Calculated properties

| formula | symmetry | functional | result |
|---|---|---|---|
| BaPtF | R-3m | r2SCAN shifted to the HSE06 gap + spin-orbit coupling | calculated absorption threshold measured from the band-gap energy 0.65 eV; absorption threshold for vertical transitions at α = 10 μm⁻¹ 1.57 eV; maximum theoretical PV efficiency for a 0.5-micrometer-thick absorber (direct absorption only) 14.0 % |
| LaCuNb2O7Br | P4/mmm | r2SCAN shifted to the HSE06 gap | calculated absorption threshold measured from the band-gap energy 0.06 eV; absorption threshold for vertical transitions at α = 10 μm⁻¹ 2.38 eV; direct absorption coefficient at 589 nm 6.2 per μm; maximum theoretical PV efficiency for a 0.5-micrometer-thick absorber (direct absorption only) 24.2 % |